Within r2SCAN with HSE06 band edges, a K contact on Cd<sub>2</sub>SeTe(001) (remark: this method failed a lab check: a barrier's change between two contacts on one III–V crystal; this method failed a lab check: a barrier's change between two nitrides or other such compounds on Si or Ge) is found to have a Schottky barrier to the conduction band of -0.42 eV and a Schottky barrier to the valence band of 1.52 eV.